DFT results

Calculations on Mg on Si's site next to a vacancy of N in β-Si3N4 [P63/m] (charge -2, spin 1/2, on the N site with 3 Si at a mean 1.73 Å, about Cs symmetry, nucleus: N with 3 Si at 1.72 to 1.78 Å, 1.78 Å from the atom with the most spin) with HSE06 yield a net p spin on the atom (in its PAW sphere) of 0.006 electrons. Calculations on the reaction Ni(Me-amd)* → Ni(CH3NC(CH2)NCH3)* + H* on Si-terminated NiSi2(111) (Me-amd: N,N'-dimethylacetamidinate) with harmonic transition-state theory on rev-vdW-DF2 (remark: this method missed its lab check on barriers) yield a log10 of the forward rate constant in s⁻¹ (200 °C) of -2.2, a log10 of the forward rate constant in s⁻¹ (300 °C) of 0.3, a log10 of the forward rate constant in s⁻¹ (400 °C) of 2.0 and a log10 of the backward rate constant in s⁻¹ (300 °C, per site at unit coverages) of 8.1. Calculations on a two-atom system of uncharged H and Ta in free space (lowest state identified, spin-unrestricted SCF) with scalar-relativistic r2SCAN yield a net number of unpaired spins (1.3 Å apart) of 4 and a net number of unpaired spins (1.4 Å apart) of 4. With r²SCAN, we obtain for an additional H atom in a-MoN (energetically most favourable site in one cell, with molybdenum neighbours 1.84, 1.94 and 2.24 Å away, ZPVE omitted) (remark: not checked against measurements; a learned potential made the glass) a solution energy at the most stable site (per atom, from H2 gas) of -0.29 eV. With RPBE//rev-vdW-DF2, we obtain for the SiHF<sub>2</sub> adsorbate on Rh(111) (remark: the same calculation in rev-vdW-DF2 missed its lab check) a formation energy (against HF(g), SiH4(g) and H2(g)) of -2.78 eV. Calculations on the surface reaction CH<sub>3</sub>NH<sub>2</sub>_ads → CH<sub>2</sub>NH<sub>2</sub>_ads + H_ads on CoSi(100), Co/Si termination with rev-vdW-DF2 yield a C-H distance in the transition state (breaking bond) of 1.54 Å, a magnitude of the transition state's imaginary frequency (rigid slab) of 840 cm-1, a net Bader charge on the adsorbate in the transition state of -0.25 e and a zero-point correction to the forward barrier of -0.16 eV. With RPBE//rev-vdW-DF2, we obtain for the CH<sub>3</sub>NHCHCH<sub>2</sub> adsorbate on Ru(0001) (remark: the same calculation in rev-vdW-DF2 missed its lab check) an adsorption energy (negative if bound) of -0.72 eV and a formation energy (against CH4(g), NH3(g) and H2(g)) of 3.31 eV. With r²SCAN, we obtain for ZrO<sub>2</sub>:Ba (Pca2₁, 3.12% cation-site substitution, 1.56% of O sites vacant for charge balance) (biaxially strained (+1%) (001) film, one Zr<sub>31</sub>BaO<sub>63</sub> special quasi-random supercell, monodomain state, direction 1 the long axis and direction 3 the polar axis, with P measured from fluorite) (remark: not checked against measurements) an elastic constant C44 of 79 GPa, an elastic constant C55 of 66 GPa and an elastic constant C66 of 96 GPa. With DD-PBE0 on HSE06 geometries, we obtain for the vacancy–germanium complex (VAl–GeAl) in corundum (aluminium oxide) (charge -1, spin 1/2, about C1 symmetry, nucleus: Al with 6 O at 1.84 to 1.99 Å, 1.99 Å from the atom with the most spin) (remark: the isotropic part lacks core polarization) an isotropic ²⁷Al hyperfine coupling a of -12.4 MHz and an axial ²⁷Al hyperfine coupling b (A∥ = a + 2b) of 1.05 MHz. Calculations on Rh on In's site in bixbyite In2O3 [Ia-3] (S6-symmetric In site, neutral, 1e20 defects/cm³) with r2SCAN + T-matrix and Boltzmann transport (remark: this method missed its lab check) yield a mean phonon-defect scattering rate from the force-constant change alone (0.5 THz) of 0.0086 ns⁻¹, a mean phonon-defect scattering rate from the force-constant change alone (1 THz) of 0.11 ns⁻¹, a mean phonon-defect scattering rate from the force-constant change alone (1.5 THz) of 0.49 ns⁻¹, a mean phonon-defect scattering rate from the force-constant change alone (2 THz) of 1.5 ns⁻¹, a mean phonon-defect scattering rate from the force-constant change alone (3 THz) of 19 ns⁻¹ and a mean phonon-defect scattering rate from the force-constant change alone (4 THz) of 28 ns⁻¹. Calculations on an N atom (bonded to 2 N, and to Cu of the surface) of intact adsorbed benzotriazole on bare Cu(111) (coverage 1.14 per nm²) with RPBE ΔSCF on r2SCAN+rVV10 geometries (remark: not checked against measurements) yield a core-level N 1s binding-energy shift (relative to N bonded to 2 N in gaseous benzotriazole, after adding the adsorbate-free surface's work function) of -1.42 eV. With r2SCAN-D4/SMD//B3LYP-D4, we obtain for the aqueous reaction Si(NH<sub>2</sub>)<sub>3</sub>-N(SiH<sub>3</sub>)<sub>2</sub> + HF + HCl (Si–N cleavage, silicon nitride cluster model) (explicit solvation by 3 extra waters, 1 molar etchant in preassociated form, associative channel) (remark: this method missed its lab check; in ωB97M-V/SMD it lies below a neighboring minimum, so is no barrier from that side) a Gibbs energy of the third transition state relative to the separated reactants (H transfer, 25 °C) of -82.1 kJ/mol. Calculations on an O atom (bonded to 3 In and 1 Zn; 3.47 Å from the defect) at interstitial H (charge -1; as H on metal; nearest metals In at 2.0 Å, In at 2.1 Å, In at 2.3 Å, Zn at 2.8 Å and Ga at 3.4 Å) in non-crystalline In–Ga–Zn oxide with [In]:[Ga]:[Zn] = 5:1:3 with HSE06 on r2SCAN geometries (remark: such values missed their lab check; a learned potential made the glass; usually not the lowest form at this charge) yield a quadrupole coupling C_Q of ¹⁷O of 2.28 MHz. Calculations on the aqueous oxidation of the Si-B bond of SiH2(OH)-BH3⁻ (a cluster model of boron-doped silicon) by H2O2 (concerted oxidation with 3 additional explicit waters, etchant concentration 1 mol L⁻¹) with ωB97M-V/SMD//B3LYP-D4 (remark: this method missed its lab check; B3LYP-D4 and ωB97M-V disagree, so the saddle may be misplaced; probably too high, as this functional overestimates saddles with a long O-O bond) yield a gas-phase electronic part of the Gibbs energy barrier at 25 °C of -22.9 kJ/mol, a continuum solvation part of the Gibbs energy barrier at 25 °C of 111.3 kJ/mol, a zero-point part of the Gibbs energy barrier at 25 °C of 4.5 kJ/mol, a thermal enthalpy part of the Gibbs energy barrier at 25 °C of -1.8 kJ/mol and an entropic (-TΔS) part of the Gibbs energy barrier at 25 °C of 52.6 kJ/mol. Calculations on CH<sub>2</sub>CHC* → CHCHC* + H* on the Al-terminated RuAl(100) surface with RPBE//rev-vdW-DF2 (remark: not checked against measurements) yield a reaction energy (each species adsorbed separately) of 0.39 eV. With ωB97M-V//ωB97X-D3(BJ), we obtain for the gas-phase dissociative ionization e⁻ + AlH3(NCMe) → AlH2(NCMe) + H⁺ + 2 e⁻ (NCMe: acetonitrile) (remark: not checked against measurements) a thermochemical threshold energy at 0 K of 16.86 eV. With ωB97M-V/SMD//B3LYP-D4, we obtain for TS2 (Hf(OH)<sub>3</sub>-OHf(OH)<sub>3</sub> + H<sub>3</sub>PO<sub>4</sub>, Hf–O cleavage, HfO<sub>2</sub> cluster model, aq.) (3 further explicit waters, etchant at 1 mol/L, a path on which the metal first binds the new group; at this point: Hf-O breaks) a Hf-O Wiberg bond order (bond to the leaving group) of 0.04, an intrinsic atomic orbital charge on the central Hf of 1.83 e and an intrinsic atomic orbital charge on the leaving O of -0.87 e. Calculations on a surface O atom (bonded to H and Ga, and to Hf of the adsorbate; 0.9 Å below the adsorbate-free surface's top heavy atom) beside intact adsorbed Hf(NMe2)4 on a-InGaZnO<sub>4</sub> functionalized with OH at 6.9 groups/nm² (coverage = 0.86/nm2) with HSE06 ΔSCF on r2SCAN+rVV10 geometries (remark: its lab check passed, but had no case like this; one small patch, and a learned potential made the glass; the surface is metastable, as it has a lower form) yield a core-level O 1s binding energy (from the vacuum level of the adsorbate-free surface, calibrated to one measured line) of 536.34 eV and a core-level O 1s binding-energy shift (relative to the substrate's own line) of 1.80 eV. With B2GP-PLYP-D3(BJ)//ωB97X-D3(BJ), we obtain for gaseous WFCl (name: chlorofluorotungsten) (remark: the singlet is spin-contaminated, so the true gap is probably about twice this; a ground state's spin is unsure) an electronic energy of the singlet relative to the triplet of 0.28 eV. Calculations on a palladium-for-magnesium substitution (PdMg) in magnesia with HSE06 yield a distance from the Pd atom to its nearest neighbour, O (charge -1) of 2.23 Å, a displacement of the Pd atom from the lattice site (charge -1) of 0.00 Å, a distance from the Pd atom to its nearest neighbour, O (charge -2) of 2.22 Å and a displacement of the Pd atom from the lattice site (charge -2) of 0.28 Å. Calculations on dissociative attachment of a free electron to an isolated MnI molecule producing Mn and I⁻ with PBE0-D3(BJ)//ωB97X-D3(BJ) (remark: not checked against measurements) yield a thermochemical threshold energy at 0 K of -0.45 eV. Calculations on a two-atom system of uncharged Nb and Tl in free space (lowest state identified, spin-unrestricted SCF) with scalar-relativistic ωB97M-V (remark: unlike r2SCAN's) yield a net number of unpaired spins (1.3 Å apart) of 2, a net number of unpaired spins (1.4 Å apart) of 2 and a net number of unpaired spins (1.5 Å apart) of 2. With harmonic transition-state theory on rev-vdW-DF2, we obtain for AlH(CH<sub>3</sub>)<sub>2</sub>I* → Al(CH<sub>3</sub>)<sub>2</sub>I* + H* on the Al-terminated Al<sub>3</sub>Ti(110) surface (remark: this method missed its lab check on barriers; a bond is so stretched that an adsorbate may be little more than its pieces) a log10 of the forward rate constant in s⁻¹ (200 °C) of 11.2, a log10 of the forward rate constant in s⁻¹ (300 °C) of 11.4 and a log10 of the forward rate constant in s⁻¹ (400 °C) of 11.5. Calculations on the reaction [CH3O3S]* + MoCl5 → Cl* + [CH3O3S]MoCl4 at a full inhibitor layer of methanesulfonic acid (bound by MeSO3H + OH* → CH3SO3* + H2O; 3.4 per nm²), less one molecule per cell, on amorphous SiO<sub>2</sub> with 4.1 OH per 100 Å² of surface (surface cell area 1.45 nm²) with HSE06-D3(BJ)//r2SCAN+rVV10 (remark: not checked against measurements; one patch of a glass that a learned potential made; the slab has a lower form) yield a reaction energy (from the separated reactants to the adsorbed products) of -0.30 eV and a reaction energy (from the separated reactants to the separated products) of 0.42 eV. With PBE0-D3(BJ)//ωB97X-D3(BJ), we obtain for gaseous Sn(OEt) (name: ethoxotin) (remark: not checked against measurements) a vertical ionization energy of 6.70 eV, an adiabatic ionization energy of 6.38 eV, a vertical electron affinity of 0.85 eV, an adiabatic electron affinity of 1.01 eV and an anion vertical detachment energy of 1.10 eV. With TASK on r2SCAN geometries, we obtain for InP (F-43m) with O on 6.25% of the P sites (1.2×10²¹ cm⁻³) (periodic array of neutral dopants, at the undoped r2SCAN+rVV10 lattice, no spin-orbit coupling) (remark: not checked against measurements; its carriers are neither clearly free nor bound; the conduction band edge is ill-defined) a shift on doping of the lowest level into which the conduction band edge splits of -1.186 eV, a spectral weight of the lowest level into which the conduction band edge splits of 55 %, a shift on doping of the second-lowest level into which the conduction band edge splits of 0.843 eV and a spectral weight of the second-lowest level into which the conduction band edge splits of 37 %. Calculations on an O atom (bonded to Ru, and to Ir of the surface; one of 3 alike) of intact adsorbed RuO4 on bare Ir(111) (coverage 0.98 per nm²) with r2SCAN ΔSCF on r2SCAN+rVV10 geometries (remark: its lab check passed, but had no case like this; at best metastable, as a reacted form is lower) yield a core-level O 1s binding energy (from the Fermi level, calibrated to one measured line) of 529.02 eV. With rev-vdW-DF2 on r2SCAN+rVV10 geometries, we obtain for the reaction Al-O + NH3 → Al-NH2 + H-O of one molecule with one Al-O bond in Zr<sub>2</sub>Al<sub>2</sub>O<sub>7</sub> (amorphous) (averaged over 3 representative bonds) (remark: the same calculation in r2SCAN+rVV10 missed its lab check on reaction energies; a learned potential made the glass; the search is unsure in glasses with a metal; at some sites the attacked bond doesn't fully break; at some sites it includes a lasting rearrangement of the glass) a reaction energy (from the free gas and the empty glass, negative if favourable) of 1.76 eV. With LAK with a full core hole on r2SCAN geometries, we obtain for an O atom (neighbours In at 2.05 Å (which has 4 O), In at 2.25 Å (6 O), In at 2.27 Å (6 O), Zn at 2.28 Å (4 O); 1.96 Å from the defect) at an O vacancy (charge +2; the missing O was bonded to 1 In and 3 Zn; nearest metals Zn at 1.9 Å, Zn at 2.1 Å, In at 2.2 Å, Zn at 2.5 Å and Zn at 3.6 Å) in amorphous In-Ga-Zn oxide (In:Ga:Zn = 1:1:4) (1 eV broadening, energy scale calibrated to ZnO's measured peak) (remark: such values missed their lab check; a learned potential made the glass) an onset of the O K-edge absorption (where the cross-section reaches 0.25 Mb) of 531.12 eV, a centroid of the O K-edge absorption (over 528 to 548 eV) of 537.79 eV, a peak energy of the O K-edge absorption (1st of 3 peaks) of 533.1 eV, a peak energy of the O K-edge absorption (2nd of 3 peaks) of 534.5 eV and a peak energy of the O K-edge absorption (3rd of 3 peaks) of 537.6 eV. With r2SCAN+rVV10, we obtain for adsorbed MoCl<sub>5</sub> on the distorted bare c-TaN(100) surface (undissociated, 0.65 molecules/nm²) (remark: the thin slab distorts; the surface is metastable, as it has a lower form) a net Bader charge on the adsorbate of -1.62 e, a work function change on adsorption of 1.50 eV and a magnitude of the adsorbate's Hirshfeld spin moment of 0.81 μB. Calculations on the reaction GaCl(g) + NH2* → NH(GaHCl)* (insertion in a surface bond) at a surface Ga atom on H-passivated GaN(0001), except at the reaction site (θ_H = 0.75 ML, neighbouring Ga site occupied by H, cell area 1.05 nm²) with HSE06-D3(BJ)//r2SCAN+rVV10 (remark: not checked against measurements; the surface rearranged as it relaxed) yield an adsorption energy before reaction (negative if bound) of -2.22 eV and a reaction energy (from the separated reactants to the product) of -0.97 eV. With B3LYP-D4/C-PCM, we obtain for the second intermediate in the aqueous cleavage of the Ga-As bond of Ga(OH)2(H2O)-AsH2 (a cluster model of GaAs) by acetic acid (3 further explicit waters, etchant at 1 mol/L, a path on which the metal first binds the new group; at this point: with the bond whole and a new group other than water on the metal) a Ga-As distance (bond to the leaving group) of 2.823 Å.